KF (100)/Cu2WS4 (001) heterointerface by r2SCAN+rVV10 with HSE06 band edges -> hole barrier from KF into Cu2WS4 -1.95 eV, electron barrier from Cu2WS4 into KF 4.15 eV
NdPtSi (space group I41md) by r2SCAN -> −ΔE for reaction with Mg(s) 0.20 eV per Mg atom, first-step mass gain due to Mg uptake 8.8 %
Ga0.8125In0.1875As/Al0.9375In0.0625P heterojunction, strained to GaAs (001) by HSE06 with spin–orbit coupling -> electron barrier from Ga0.8125In0.1875As into Al0.9375In0.0625P -0.0594 eV, hole barrier from Ga0.8125In0.1875As into Al0.9375In0.0625P 0.944 eV, calculated energy gap of Ga0.8125In0.1875As 1.03 eV, calculated energy gap of Al0.9375In0.0625P 1.92 eV
film of Ru (10-10) on NdGa2 (10-11) by r2SCAN+rVV10 -> W_sep 3.68 J m⁻², shortest nearest-neighbor distance across the interface 2.52 Å, CPD 0.854 eV